At the DFT (PBEsol) level, CuAgGaAlO4 (I-4) shows an E_form of -1.5 eV atom⁻¹.